Simulation summary

| Crystal | Symmetry | Theory | Remark | Magnetization M [μB per atom] |
|---|---|---|---|---|
| Y5Pd2Au | I4/mcm | DFT (r2SCAN) | the magnetic order is undecided | 0.08 |
| hexagonal AgS | P6₃/mmc | r2SCAN+rVV10 | - | 0.00 |
| monoclinic Hf₂N₂Te | P2₁/m | r2SCAN+rVV10 | - | 0.00 |
| orthorhombic Ag₃Y₃Ba₂NaTe₉ | Cmcm | DFT (r2SCAN) | - | 0.00 |
| cubic IrCr₃Cu₂Se₈ | P4₃32 | DFT (r2SCAN) | - | 0.56 |
| tetragonal AlInHgSiAs₄ | I4̄ | hybrid DFT (HSE06) | - | 0.00 |
| triclinic Nb₂Te₃SeI₄ | P1 | r2SCAN+rVV10 | - | 0.00 |
| trigonal Ru₄ScBa₆CsO₁₈ | P3m1 | r2SCAN+rVV10 | - | 0.00 |
| RbLuO2 | R-3m | r2SCAN+rVV10 | - | 0.00 |
| monoclinic CoHf₃Si₃ | C2/m | DFT (r2SCAN) | - | 0.00 |
| PbMgGa2O4(OH)4 | Pm | HSE06+D3 | - | 0.00 |
| tetragonal Sc₂LiI₂Br | I4/mmm | r2SCAN+rVV10 | - | 0.00 |
| Cs2GeTeSe2 | C2/m | hybrid DFT (HSE06) | - | 0.00 |
| paratellurite (TeO₂) | - | DFT (r2SCAN) | - | 0.00 |
| orthorhombic Au₂CoFe₆ | Immm | DFT (r2SCAN) | - | 2.16 |
| chalcopyrite SnBeAs₂ | I4̄2d | DFT (r2SCAN) | - | 0.00 |